DFT results

Rb<sub>2</sub>KAs<sub>2</sub>Cl<sub>9</sub> (#150) by r2SCAN+rVV10 → rate of change of the band gap with pressure -169 meV/GPa, calculated slope of E<sub>g</sub> versus the natural logarithm of volume 3.06 eV, calculated rate of change of the minimum vertical gap with the natural logarithm of volume 3.06 eV, bulk modulus 18.2 GPa
kesterite CZGeS (#82) by DFT-r2SCAN → rate of change of the band gap with pressure 53.5 meV/GPa, calculated slope of E<sub>g</sub> versus the natural logarithm of volume -4.44 eV, calculated rate of change of the minimum vertical gap with the natural logarithm of volume -4.44 eV, bulk modulus 83.0 GPa
Ba<sub>3</sub>In<sub>2</sub>P<sub>4</sub> (#15) by r2SCAN+rVV10 → rate of change of the band gap with pressure -14.2 meV/GPa, calculated slope of E<sub>g</sub> versus the natural logarithm of volume 0.64 eV, bulk modulus 45.3 GPa
RbAuCl4 (C2/c) by r2SCAN+rVV10 → rate of change of the band gap with pressure -86.1 meV/GPa, calculated slope of E<sub>g</sub> versus the natural logarithm of volume 1.32 eV, calculated rate of change of the minimum vertical gap with the natural logarithm of volume 1.22 eV, bulk modulus 15.3 GPa
Co<sub>2</sub>P<sub>3</sub>O<sub>10</sub> (#15) by r2SCAN+U → rate of change of the band gap with pressure -30.1 meV/GPa, calculated slope of E<sub>g</sub> versus the natural logarithm of volume 1.50 eV, calculated rate of change of the minimum vertical gap with the natural logarithm of volume 1.31 eV, logarithmic volume derivative of the magnetic moment 0.02, bulk modulus 49.7 GPa
ZnPt(CN)6 (Fm-3m) by DFT-r2SCAN → rate of change of the band gap with pressure -7.8 meV/GPa, calculated slope of E<sub>g</sub> versus the natural logarithm of volume 0.46 eV, calculated rate of change of the minimum vertical gap with the natural logarithm of volume 0.86 eV, bulk modulus 58.1 GPa
C<sub>9</sub>H<sub>13</sub>NO<sub>2</sub>S (#4) by r2SCAN+rVV10 → rate of change of the band gap with pressure -124 meV/GPa, calculated slope of E<sub>g</sub> versus the natural logarithm of volume 1.59 eV, calculated rate of change of the minimum vertical gap with the natural logarithm of volume 1.63 eV, bulk modulus 12.8 GPa
Sr3Lu4O9 (R32) by DFT-r2SCAN → rate of change of the band gap with pressure 8.5 meV/GPa, calculated slope of E<sub>g</sub> versus the natural logarithm of volume -1.07 eV, calculated rate of change of the minimum vertical gap with the natural logarithm of volume -1.07 eV, bulk modulus 126 GPa
C<sub>6</sub>H<sub>7</sub>ClN<sub>2</sub>O<sub>2</sub> (#2) by r2SCAN+rVV10 → rate of change of the band gap with pressure -112 meV/GPa, calculated slope of E<sub>g</sub> versus the natural logarithm of volume 1.41 eV, calculated rate of change of the minimum vertical gap with the natural logarithm of volume 0.97 eV, bulk modulus 12.6 GPa
ZnC2O4·2H2O (C2/c) by r2SCAN+rVV10 → rate of change of the band gap with pressure -60.0 meV/GPa, calculated slope of E<sub>g</sub> versus the natural logarithm of volume 1.36 eV, calculated rate of change of the minimum vertical gap with the natural logarithm of volume 1.28 eV, bulk modulus 22.6 GPa
lithium yttrium iodide (#5) by r2SCAN+rVV10 → rate of change of the band gap with pressure -144 meV/GPa, calculated slope of E<sub>g</sub> versus the natural logarithm of volume 2.36 eV, calculated rate of change of the minimum vertical gap with the natural logarithm of volume 1.82 eV, bulk modulus 16.4 GPa
K3SbSe4 (R3c) by r2SCAN+rVV10 → rate of change of the band gap with pressure -56.4 meV/GPa, calculated slope of E<sub>g</sub> versus the natural logarithm of volume 0.97 eV, calculated rate of change of the minimum vertical gap with the natural logarithm of volume 0.97 eV, bulk modulus 17.2 GPa